DFT results

Within HSE, Ni6CuAgAl4 [I4/mmm] is found to have a ΔHf of -0.4 eV atom⁻¹.